First-principles data

With r2SCAN+rVV10 shifted to the HSE06 gap, we obtain for Bi₂Ge₂S₅ (P-3m1) a refractive index at long wavelengths of 4.18, an electronic permittivity of 17.4, a refractive index at 589 nm of 5.68, a birefringence at long wavelengths of 0.216, a birefringence at 589 nm of 0.971 and an onset of direct absorption at 1 per μm of 1.36 eV.
Calculations on Cs₂Sr(SeO₃)₂ (R-3m) with r2SCAN shifted to the HSE06 gap yield a refractive index at long wavelengths of 1.73, an electronic permittivity of 2.99, a refractive index at 589 nm of 1.75, a birefringence at long wavelengths of 0.112, a birefringence at 589 nm of 0.121 and a Abbe number of 42.
With r2SCAN shifted to the HSE06 gap, we obtain for AgHf₂TeO₈ (Cmmm) a refractive index at long wavelengths of 2.29, an electronic permittivity of 5.24, a refractive index at 589 nm of 3.15, a birefringence at long wavelengths of 0.622, a birefringence at 589 nm of 2.283 and an onset of direct absorption at 1 per μm of 2.22 eV.
With r2SCAN+rVV10 shifted to the HSE06 gap, we obtain for praseodymium tin iodide (Pr₂SnI₂) (P-3m1) a refractive index at long wavelengths of 4.02, an electronic permittivity of 16.2, a refractive index at 589 nm of 2.19, a birefringence at long wavelengths of 1.458, a birefringence at 589 nm of 1.493 and an onset of direct absorption at 1 per μm of 0.57 eV.
Calculations on CsAlSi₃O₈ (P-1) with r2SCAN shifted to the HSE06 gap yield a refractive index at long wavelengths of 1.54, an electronic permittivity of 2.37, a refractive index at 589 nm of 1.55, a birefringence at long wavelengths of 0.006, a birefringence at 589 nm of 0.006 and a Abbe number of 82.
With r2SCAN shifted to the HSE06 gap, we obtain for Sr2Sc2(B2O5)(BO3)2 (P-1) a refractive index at long wavelengths of 1.73, an electronic permittivity of 2.98, a refractive index at 589 nm of 1.75, a birefringence at long wavelengths of 0.085, a birefringence at 589 nm of 0.089 and a Abbe number of 58.
With r2SCAN shifted to the HSE06 gap, we obtain for Rb₂EuP₄O₁₂ (I-4) a refractive index at long wavelengths of 1.55, an electronic permittivity of 2.40, a refractive index at 589 nm of 1.56, a birefringence at long wavelengths of 0.011, a birefringence at 589 nm of 0.011 and a Abbe number of 60.
Calculations on Cs₂ThI₅Cl (I4mm) with r2SCAN+rVV10 shifted to the HSE06 gap yield a refractive index at long wavelengths of 1.95, an electronic permittivity of 3.78, a refractive index at 589 nm of 2.02, a birefringence at long wavelengths of 0.034, a birefringence at 589 nm of 0.041 and a Abbe number of 17.